Simulation summary

Sn5Pt2Ir3Ti5Li3 (space group I-4m2, #119)
functional: r²SCAN+rVV10
density: 10.03 g cm⁻³
signed distance to the hull of all other phases (positive above): 9 meV atom⁻¹
cohesive energy: 5.35 eV per atom

AlTi3Na7K2As8 (space group C2, #5)
functional: PBEsol
density: 3.10 g cm⁻³
signed distance to the hull of all other phases (positive above): 88 meV atom⁻¹